DFT results

Zr substituting for Hf at the (011) twin boundary in monoclinic HfO2, Hf-site substitution at 3.6 Å from the boundary plane, charge 0, 1.13 nm² per solute atom by r²SCAN (remark: not checked against measurements) -> E_seg relative to a substitutional site in bulk HfO2 (negative if bound) -0.02 eV